First-principles data

SnInAuS3 (#63)
functional: r2SCAN
electrons per atom (filled shells, Au 5d): 9.5
band centre from the valence band top (filled shells, Au 5d): -4.08 eV
electrons per atom (filled shells, In 5s): 0.9
band centre from the valence band top (filled shells, In 5s): -6.76 eV
electrons per atom (filled shells, In 5p): 1.6
electrons per atom (filled shells, Sn 5s): 1.8

Ga2Mg2La (#123)
functional: r2SCAN
electrons per atom (filled shells, La 5d): 2.3
band centre from the Fermi level (filled shells, La 5d): -1.62 eV
electrons per atom (filled shells, La 4f): 0.1
band centre from the Fermi level (filled shells, La 4f): -1.10 eV
electrons per atom (filled shells, Ga 4s): 1.3
band centre from the Fermi level (filled shells, Ga 4s): -6.25 eV

Mg2Au3Zn2 (Cmmm)
functional: r2SCAN
electrons per atom (filled shells, Au 5d): 9.8
band centre from the Fermi level (filled shells, Au 5d): -5.07 eV
electrons per atom (filled shells, Zn 3d): 10
band centre from the Fermi level (filled shells, Zn 3d): -7.59 eV

MnGe2O6 (#136)
functional: r2SCAN+U
electrons per atom (filled shells, O 2p): 5.0
band centre from the valence band top (filled shells, O 2p): -3.44 eV

MnSr2Ge2O7 melilite
functional: r2SCAN+U
electrons per atom (filled shells, Mn 3d): 5.2
band centre from the valence band top (filled shells, Mn 3d): -1.74 eV
electrons per atom (filled shells, Ge 4s): 0.5
band centre from the valence band top (filled shells, Ge 4s): -7.76 eV
electrons per atom (filled shells, Ge 4p): 1.0
band centre from the valence band top (filled shells, Ge 4p): -4.85 eV

AcCaAsH2 (#63)
functional: r2SCAN
electrons per atom (filled shells, Ac 6d): 1.9
electrons per atom (filled shells, Ac 5f): 0.4
band centre from the valence band top (filled shells, Ac 5f): -2.93 eV
electrons per atom (filled shells, As 4s): 1.6
band centre from the valence band top (filled shells, As 4s): -10.02 eV
electrons per atom (filled shells, As 4p): 4.4

Pu2K3O7 (#36)
functional: r2SCAN+U
electrons per atom (filled shells, O 2p): 4.6
band centre from the valence band top (filled shells, O 2p): -2.34 eV

ThGdAs2 (#166)
functional: r2SCAN+rVV10
electrons per atom (filled shells, As 4s): 1.5
band centre from the Fermi level (filled shells, As 4s): -10.99 eV
electrons per atom (filled shells, As 4p): 3.7
band centre from the Fermi level (filled shells, As 4p): -3.04 eV

Sn3Np (#221)
functional: r2SCAN
electrons per atom (filled shells, Np 6d): 2.6
band centre from the Fermi level (filled shells, Np 6d): -3.39 eV
electrons per atom (filled shells, Np 5f): 4.2
band centre from the Fermi level (filled shells, Np 5f): -1.24 eV
electrons per atom (filled shells, Sn 5s): 1.4
band centre from the Fermi level (filled shells, Sn 5s): -7.21 eV

SnRhNiMg (#216)
functional: r2SCAN
electrons per atom (filled shells, Sn 5p): 3.2
band centre from the Fermi level (filled shells, Sn 5p): -4.15 eV

Au3Dy3Sb4 (#220)
functional: r2SCAN
electrons per atom (filled shells, Sb 5p): 3.7
band centre from the valence band top (filled shells, Sb 5p): -2.70 eV

NpK3O2F5 (#141)
functional: r2SCAN+U
electrons per atom (filled shells, K 3p): 6.0
band centre from the valence band top (filled shells, K 3p): -10.99 eV
electrons per atom (filled shells, Np 6d): 1.5
band centre from the valence band top (filled shells, Np 6d): -3.48 eV
electrons per atom (filled shells, Np 5f): 3.5
band centre from the valence band top (filled shells, Np 5f): -1.64 eV